DFT results

With r2SCAN, we obtain for Pd3AuS4 (P42/m) a bulk modulus of 117 GPa.
Calculations on Zr3OS (Cmcm) with PBE yield a volume of 16 Å³/atom.
With r2SCAN+U+rVV10, we obtain for PdNiCs₂Cl₆ (P4/mmm) a formation energy of -1.4 eV/atom.
Calculations on YbEuPCl (R3m) with r2SCAN yield a volume of 25 Å³/atom.